DFT results

PtS4Sn in P2/m (+2% biaxial strain in the (001) plane) was studied in PBE+D3(BJ), where its orientationally averaged effective hole mass (harmonic average) equals 0.565 m₀, its E_strained − E_unstrained equals 4.998 meV atom⁻¹ and its average in-plane normal stress (+ tensile, − compressive) equals 2.024 GPa.

MgO2Sn in P2_1/m (-1.5% biaxial strain in the (001) plane) was studied in TPSS (remark: doubtful), where its orientationally averaged effective hole mass (harmonic average) equals 1.253 m₀.

Within DFT (PBE), O2Si in Imma (+1.6% biaxial strain in the (100) plane, other dimensions held) (remark: doubtful) is found to have an orientationally averaged effective hole mass (harmonic average) of 2.043 m₀.

Within DFT (PBE), Al2As3Ga in Imm2 is found to have an orientationally averaged effective hole mass (harmonic average) of 0.187 m₀.

As2LiNaSe4 in Cm (+2% uniaxial strain along [010], other dimensions held) was studied in DFT-LDA, where its orientationally averaged effective hole mass (harmonic average) equals 0.735 m₀.

Within r2SCAN meta-GGA, TiSiC2 in Cm (-1.2% biaxial strain in the (001) plane) is found to have an orientationally averaged effective hole mass (harmonic average) of 0.861 m₀.

Within DFT-LDA, InN3ScY in C2/m (remark: doubtful) is found to have an orientationally averaged effective hole mass (harmonic average) of 0.389 m₀.

Within DFT-LDA, CuP2 in P21/c (+2.4% uniaxial strain along [010], other dimensions held) (remark: doubtful) is found to have an orientationally averaged effective hole mass (harmonic average) of 0.407 m₀.

As2Ga3P in P3m1 (at 6 GPa) was studied in GLLB-SC, where its orientationally averaged effective hole mass (harmonic average) equals 0.210 m₀.

Within DFT (PBE), MgCu2TiO4 in C2/m (+1% biaxial strain in the (100) plane) (remark: doubtful) is found to have an orientationally averaged effective hole mass (harmonic average) of 3.784 m₀.

CdGe2O4Zn in Cm was studied in DFT (PBE), where its orientationally averaged effective hole mass (harmonic average) equals 0.960 m₀.

Within LAK, HfO6Zr2 in P-3m1 is found to have an orientationally averaged effective hole mass (harmonic average) of 0.719 m₀.

Within r2SCAN meta-GGA, matlockite ClFPb (at 2 GPa) (remark: doubtful) is found to have an orientationally averaged effective hole mass (harmonic average) of 0.943 m₀.

MoSSe in P-6m2 (+2% biaxial strain in the (0001) plane) was studied in DFT-LDA (remark: doubtful: the gap is so narrow that the bands may be inverted), where its orientationally averaged effective hole mass (harmonic average) equals 0.687 m₀.

Within DFT (PBE), Cu2InO4Sc in C2/m (remark: doubtful) is found to have an orientationally averaged effective hole mass (harmonic average) of 4.699 m₀.

Within DFT-LDA, AlIn6P7 in I-4m2 (+4.5% biaxial strain in the (001) plane) is found to have an orientationally averaged effective hole mass (harmonic average) of 0.141 m₀, an E_strained − E_unstrained of 26.65 meV atom⁻¹ and an average in-plane normal stress (+ tensile, − compressive) of 3.802 GPa.

In3ScO6 in R3 (on the lattice of In3GaO6) was studied in revPBE (remark: doubtful), where its orientationally averaged effective hole mass (harmonic average) equals 2.018 m₀.

As2Br2ScV in Pm (+1.5% uniaxial strain along [010]) was studied in PBE+D3(BJ) (remark: doubtful), where its orientationally averaged effective hole mass (harmonic average) equals 1.949 m₀.

Within DFT (PBEsol), defect chalcopyrite CdGa2Te4 (+2% biaxial strain in the (100) plane, other dimensions held) is found to have an orientationally averaged effective hole mass (harmonic average) of 0.196 m₀, an E_strained − E_unstrained of 4.747 meV atom⁻¹ and an average in-plane normal stress (+ tensile, − compressive) of 1.270 GPa.

Within r2SCAN meta-GGA, CdMgO4Zn2 in Amm2 (-0.8% uniaxial strain along [010]) is found to have an orientationally averaged effective hole mass (harmonic average) of 0.678 m₀.

Al3BGa2N6 in P31m was studied in DFT (PBEsol), where its orientationally averaged effective hole mass (harmonic average) equals 0.589 m₀.

BaBi4Mg4Sr in P-3m1 (+1.2% uniaxial strain along [1-100]) was studied in DFT (PBEsol), where its orientationally averaged effective hole mass (harmonic average) equals 0.076 m₀.

T2-MgAl2C2 in P-3m1 (-1.6% biaxial strain in the (11-20) plane) was studied in DFT-LDA (remark: doubtful), where its orientationally averaged effective hole mass (harmonic average) equals 0.634 m₀.

Within rev-vdW-DF2, Bi2Ge2Te5 in R3m (+1.5% biaxial strain in the (0001) plane) (remark: doubtful: the gap is so narrow that the bands may be inverted) is found to have an orientationally averaged effective hole mass (harmonic average) of 0.223 m₀.

Cu2S4TaTl in Ama2 (+2.4% biaxial strain in the (001) plane) was studied in DFT (PBEsol) (remark: doubtful), where its orientationally averaged effective hole mass (harmonic average) equals 1.180 m₀.

Within SCAN, O2Zr in C2/m (on the lattice of TiO2) (remark: doubtful: a control may not isolate what it is meant to, or may not be quite as described) is found to have an orientationally averaged effective hole mass (harmonic average) of 3.621 m₀.

Si5Ge3 in P-43m was studied in DFT (PBE), where its orientationally averaged effective hole mass (harmonic average) equals 0.162 m₀.

Within DFT (PBEsol), an atomically thin sheet of ordered Sn0.5Ge0.5Se (+4% biaxial strain in its plane) is found to have an orientationally averaged effective hole mass (harmonic average) of 0.313 m₀, an E_strained − E_unstrained of 23.50 meV atom⁻¹ and a mean in-plane stress (σxx + σyy)/2 (negative in compression) of 1.957 N/m.

LuNbO6Sr2 in Amm2 was studied in DFT-LDA (remark: doubtful), where its orientationally averaged effective hole mass (harmonic average) equals 0.778 m₀.

Within PW91, BiCr4LiO8 in I-4m2 (remark: doubtful) is found to have an orientationally averaged effective hole mass (harmonic average) of 1.894 m₀.

BiH6KMg in P3m1 was studied in r2SCAN meta-GGA, where its orientationally averaged effective hole mass (harmonic average) equals 1.107 m₀.

Within PBE+D3(BJ), SSb3ScTe5 in R3m is found to have an orientationally averaged effective hole mass (harmonic average) of 0.181 m₀.